(101)-oriented α-cristobalite SiO2 with surface concentrations of 2.4 × 10¹⁴ OSi(CH3)3/cm² and 2.4 × 10¹⁴ OH/cm², F atom (bonded to Si; one of 2 alike) of intact adsorbed SiF2, coverage 0.61 × 10¹⁴ cm⁻² by HSE06 ΔSCF on r2SCAN+rVV10 geometries (remark: its lab check passed, but had no case like this; one of several forms of this termination; at best metastable, as a reacted form is lower) → core-level F 1s binding energy (from the vacuum level of the adsorbate-free surface, calibrated to one measured line) 690.57 eV
(0001) surface of AlN with three fluorine atoms for every four outermost aluminum atoms, surface F atom (bonded to Al; 0.1 Å below the adsorbate-free surface's top heavy atom; one of 4 alike) beside intact adsorbed H2S, coverage 1.00 × 10¹⁴ cm⁻² by HSE06 ΔSCF on r2SCAN+rVV10 geometries (remark: its lab check passed, but had no case like this; the slab has an unscreened polarization field; the slab's own field lowers the top's lines by roughly 0.55 eV against the substrate's; a bond of the surface opens) → core-level F 1s binding energy (from the vacuum level of the adsorbate-free surface, calibrated to one measured line) 690.55 eV
bare (111) slab of bixbyite-phase In2O3, F atom (bonded to Mo; one of 4 alike) of intact adsorbed MoF6, coverage 0.56 × 10¹⁴ cm⁻² by r2SCAN ΔSCF on r2SCAN+rVV10 geometries (remark: its lab check passed, but had no case like this; partly dissociated, with a bond stretched by over 18%; at best metastable, as a reacted form is lower; a bond of the surface opens) → core-level F 1s binding energy (from the vacuum level of the adsorbate-free surface, calibrated to one measured line) 689.50 eV
TiN(111), with a full layer of NH in the places of the next N, F atom (in F5W; bonded to W) of the adsorbed product of the step N-H* + WF6 → N-WF5* + HF, coverage 1.08 per nm² by r2SCAN ΔSCF on r2SCAN+rVV10 geometries (remark: its lab check passed, but had no case like this; an idealized termination; the product may have lower forms; a charge-transfer final state, so the main line may lie higher) → core-level F 1s binding energy (from the Fermi level, calibrated to one measured line) 683.66 eV
fluorinated wurtzite ZnO(10-10) (F coverage 11.9 nm⁻²), F atom (bonded to Mo, and to 2 Zn of the surface) of intact adsorbed MoF6, coverage 0.75 × 10¹⁴ cm⁻² by r2SCAN ΔSCF on r2SCAN+rVV10 geometries (remark: its lab check passed, but had no case like this; the surface is metastable, as it has a lower form; partly dissociated, with a bond stretched by over 18%; at best metastable, as a reacted form is lower; a bond of the surface opens) → core-level F 1s binding energy (from the vacuum level of the adsorbate-free surface, calibrated to one measured line) 692.24 eV
(0001) face of SiC (4H polytype) in which every outermost silicon atom carries one hydrogen atom, F atom (in HF, which has no bond to the surface; bonded to H; donating an H bond to F) of reacted F2 (split into F (on Si) and HF (with H from the slab, with no bond to the surface)), coverage 1.02 × 10¹⁴ cm⁻² by r2SCAN ΔSCF on r2SCAN+rVV10 geometries (remark: other products may be lower) → core-level F 1s binding energy (from the vacuum level of the adsorbate-free surface, calibrated to one measured line) 691.52 eV
TiSi2(001) (Strukturbericht C54, clean surface), F atom (bonded to Ti; one of 2 alike) of intact adsorbed TiF4, coverage 0.64 × 10¹⁴ cm⁻² by PBEsol ΔSCF on r2SCAN+rVV10 geometries (remark: its lab check passed, but had no case like this; the thin slab distorts; the surface is metastable, as it has a lower form) → core-level F 1s binding energy (from the Fermi level, calibrated to one measured line) 684.01 eV
clean m-HfO2(001), F atom (in F3Si; bonded to Si, and to Hf of the surface) of reacted SiF4 (split into F3Si (on Hf and O) and F (on Hf)), coverage 0.95 × 10¹⁴ cm⁻² by r2SCAN ΔSCF on r2SCAN+rVV10 geometries (remark: its lab check passed, but had no case like this; the surface is metastable, as it has a lower form; other products may be lower) → core-level F 1s binding energy (from the vacuum level of the adsorbate-free surface, calibrated to one measured line) 694.02 eV